Computed values

crystal  symmetry  system  functional  remark  result
Mo$_2$MgCaO$_8$  P422  -  HSE06  -  calculated VBM–CBM gap 4.16 eV
Bi$_2$CsF$_7$  -  (100) surface slab, film thickness ~7 Å, plane indexed on the ordered lattice  HSE06  -  calculated VBM–CBM gap 5.08 eV
Pd$_2$Y$_3$  P4/mbm  (100) slab, d$_{slab}$ = 7.7 Å  optB88-vdW  -  vacuum work function 3.43 eV
Hg2SnGeAs2P2  C2  -  r²SCAN  -  density ρ 6.576 g/cm^3; mean nearest-neighbor separation 2.455 Å; cell parameter a 8.366 Å; cell parameter along the b axis 11.54 Å; lattice constant c 5.906 Å; lattice parameter β (conventional cell) 134.6 degrees
Cu$_4$BaO$_4$  P4/nbm  -  HSEsol  -  maximum local spin moment 0.446 μB
AgGa6Sn  P4/mmm  Mg substituting for Ag, 1 in 4  HSE06  doubtful: it includes the strain energy of another functional's geometry  substitution energy E$_{sub}$ -0.47 eV
Bi$_2$AuK$_5$  R$\bar{3}$m  neutral antisite K on the Au sublattice (K$_\text{Au}$), vs. pure elements, 32 atoms/cell  r²SCAN  -  formation enthalpy 1.42 eV
TlCs$_2$As  P2$_1$/m  -  r²SCAN  doubtful: the gap is so narrow that the bands may be inverted  conduction-band effective mass 0.62 m0